monoclinic Ni₂GaS₃ (space group Cm, No. 8), Cm order by GGA-PBEsol => computed band gap 0.00 eV